Relaxed structures from a DFT study of the reaction Cu(iPr-amd)* → Cu* + iPr-amd* on Al-terminated θ-CuAl2(001) precovered with 2.7 CH3CH(CH2)CH3 per nm²

They can include metastable forms and reference structures, such as a clean host or a free molecule. Learned potentials proposed many of the starting structures, and made any amorphous part.

A slab (Al80C20Cu30H45), relaxed in rev-vdW-DF2 with the first 60 atoms held:
175
Lattice="13.5152 0 0 0 13.5152 0 0 0 25" pbc="T T F"
Al 2.275 0.068 6
Al 5.474 0.428 6
Al 13.447 2.275 6
Al 3.131 2.635 6
Al 7.681 2.771 6
Al 10.88 3.131 6
Al 5.338 4.978 6
Al 8.537 5.338 6
Al 13.087 5.474 6
Al 2.771 5.834 6
Al 10.744 7.681 6
Al 0.428 8.041 6
Al 4.978 8.177 6
Al 8.177 8.537 6
Al 2.635 10.384 6
Al 5.834 10.744 6
Al 10.384 10.88 6
Al 0.068 11.24 6
Al 8.041 13.087 6
Al 11.24 13.447 6
Cu 0 0 7.218
Cu 9.461 1.352 7.218
Cu 5.406 2.703 7.218
Cu 1.352 4.055 7.218
Cu 10.812 5.406 7.218
Cu 6.758 6.758 7.218
Cu 2.703 8.109 7.218
Cu 12.164 9.461 7.218
Cu 8.109 10.812 7.218
Cu 4.055 12.164 7.218
Al 3.987 0.924 8.435
Al 7.186 1.284 8.435
Al 11.736 1.419 8.435
Al 1.419 1.779 8.435
Al 9.393 3.627 8.435
Al 12.591 3.987 8.435
Al 3.627 4.122 8.435
Al 6.826 4.482 8.435
Al 1.284 6.33 8.435
Al 4.482 6.69 8.435
Al 9.033 6.826 8.435
Al 12.232 7.186 8.435
Al 6.69 9.033 8.435
Al 9.889 9.393 8.435
Al 0.924 9.529 8.435
Al 4.122 9.889 8.435
Al 12.096 11.736 8.435
Al 1.779 12.096 8.435
Al 6.33 12.232 8.435
Al 9.529 12.591 8.435
Cu 0 0 9.653
Cu 9.461 1.352 9.653
Cu 5.406 2.703 9.653
Cu 1.352 4.055 9.653
Cu 10.812 5.406 9.653
Cu 6.758 6.758 9.653
Cu 2.703 8.109 9.653
Cu 12.164 9.461 9.653
Cu 8.109 10.812 9.653
Cu 4.055 12.164 9.653
Al 2.287 0.083 10.783
Al 3.133 2.611 10.781
Al 7.682 2.794 10.782
Al 8.522 5.315 10.764
Al 13.08 5.43 10.818
Al 2.858 5.795 10.762
Al 10.662 7.693 10.765
Al 0.422 7.992 10.783
Al 5.005 8.188 10.796
Al 5.834 10.723 10.79
Al 10.389 10.93 10.781
Al 0.124 11.242 10.786
Al 7.957 13.118 10.754
Al 11.259 13.499 10.831
Al 5.398 0.46 10.921
Al 13.42 2.281 10.904
Al 10.917 3.12 10.898
Al 5.415 4.944 10.928
Al 8.101 8.53 10.912
Al 2.67 10.394 10.857
Cu 13.495 0.031 12.143
Cu 9.497 1.376 12.133
Cu 1.326 4.029 12.128
Cu 10.843 5.371 12.117
Cu 2.721 8.145 12.115
Cu 12.174 9.459 12.099
Cu 8.081 10.741 12.144
Cu 5.405 2.698 12.172
Cu 6.747 6.735 12.16
Cu 4.072 12.176 12.157
Al 1.696 1.689 12.985
Al 9.136 3.725 12.977
Al 1.323 6.374 13.014
Al 12.275 7.218 13.016
Al 9.893 9.269 13.047
Al 4.395 9.813 13.013
Al 12.04 11.692 13.023
Al 6.39 12.281 13.044
Al 9.478 12.537 13.004
Al 7.218 1.269 13.066
Al 3.595 4.116 13.096
Al 4.43 6.634 13.053
Al 9.042 6.756 13.083
Al 0.958 9.632 13.066
Al 1.798 12.132 13.111
Al 11.51 0.817 13.525
Al 12.799 4.538 13.474
Al 4.224 0.823 13.582
Al 6.596 4.551 13.564
Al 6.905 8.892 13.561
C 12.494 4.293 15.438
C 11.726 1.01 15.51
H 11.408 4.102 15.53
C 7.231 8.691 15.546
H 6.257 11.286 15.497
C 4.558 0.851 15.58
H 8.349 2.81 15.6
C 6.351 4.763 15.561
H 1.447 5.567 15.638
H 9.284 13.157 15.573
H 1.779 0.644 15.65
H 12.8 1.224 15.657
H 5.578 1.258 15.714
H 5.847 5.736 15.704
H 7.925 7.841 15.68
H 8.593 10.363 15.734
H 13.001 3.381 15.795
H 11.18 1.899 15.867
H 3.334 2.619 15.884
H 5.639 3.998 15.921
H 8.422 5.315 15.891
H 12.601 6.425 15.865
H 11.672 12.38 15.876
H 6.267 8.368 15.987
H 4.596 13.327 15.96
C 7.759 9.913 16.313
C 3.56 1.669 16.419
C 7.635 4.722 16.41
C 12.888 5.468 16.351
C 11.327 13.313 16.372
C 6.674 10.978 16.475
C 9.812 13.221 16.544
C 2.241 0.92 16.614
C 8.164 3.296 16.575
C 0.884 5.496 16.587
H 7.052 11.883 16.974
H 9.427 0.604 17.057
H 7.434 2.674 17.119
H 9.111 3.28 17.14
H 1.212 4.567 17.084
H 5.831 10.583 17.069
H 9.528 12.338 17.134
H 1.512 1.527 17.175
H 1.184 6.347 17.217
H 2.413 13.501 17.177
H 11.047 5.433 17.525
H 9.136 8.78 17.577
H 13.102 13.375 17.648
H 5.074 2.626 17.678
C 12.136 5.393 17.685
H 7.076 6.404 17.689
C 8.317 9.509 17.683
C 12.006 13.374 17.747
C 4.147 2.044 17.786
C 7.414 5.362 17.786
H 12.366 4.449 18.206
H 8.704 10.38 18.238
H 11.714 0.78 18.278
H 6.643 4.807 18.346
H 7.53 9.043 18.298
H 4.387 1.134 18.36
H 3.436 2.643 18.378
H 8.338 5.355 18.387
H 12.414 6.225 18.352
H 11.719 12.515 18.373
